Calculations on gaseous Bi(C7H14NS2)3 (C7H14NS2 has SMILES CCCCN(CC)C(=S)[S-]) (from the crystal with space group P-1, 2 formula units per primitive cell) with rev-vdW-DF2 yield a lowest harmonic wavenumber of 9 cm-1. Calculations on gaseous Zn(C11H22N2OPS)2 (C11H22N2OPS has SMILES CC(C)P([S-])(=NC(=O)N1CCCC1)C(C)C) (from the crystal structure (P-1, Z = 2, primitive cell)) with rev-vdW-DF2 yield a lowest harmonic wavenumber of 8 cm-1.